## SiH3SiH2* on Si-terminated C54-TiSi2(111) precovered by Br* at 8.8 nm⁻², cell cross-section 1.36 nm^2
rev-vdW-DF2 results
remark: the surface itself rearranges; the layer rearranges into a higher form than its reference, and a lower one may exist; an adsorbed state may be short-lived; the layer has a lower arrangement that the search missed; the search may have missed a lower arrangement of the layer; may include a further rebuilding of the surface; the layer is metastable
net Bader charge of the adsorbate: 0.09 e
ΔΦ_ads: -0.14 eV
maximum harmonic vibrational wavenumber of the adsorbate: 2177 cm^-1

## amorphous SiO2 surface bearing 4.1 OH per square nanometer, etch step (*O)Si(OH)3 + H2O(g) → *OH + Si(OH)4(g) (H2O breaking the last Si-O back bond; once the site has reacted with 2 H2O), scission of the 1.63 Å bond at the Si with starting Si-O bonds of 1.61, 1.61, 1.63 and 1.65 Å, in-plane cell area 1.45 nm²
transition-state theory on RPBE//r²SCAN+rVV10 results
remark: r2SCAN+rVV10 missed its lab check on barriers; one patch of a glass that a learned potential made; one site of one small amorphous model; the surface is metastable, as it has a lower form
log10 of the forward rate per vacant site (s⁻¹) from the gas at a reactant partial pressure of 1 Torr and 250 °C: -13.8
log10 of the forward rate per vacant site (s⁻¹) from the gas at a reactant partial pressure of 1 Torr and 600 °C: -7.3
log10 of the rate constant in s⁻¹ for reaction from the adsorbed state at 25 °C: -21.4
log10 of the rate constant in s⁻¹ for reaction from the adsorbed state at 250 °C: -7.2
log10 of the rate constant in s⁻¹ for reaction from the adsorbed state at 600 °C: 0.3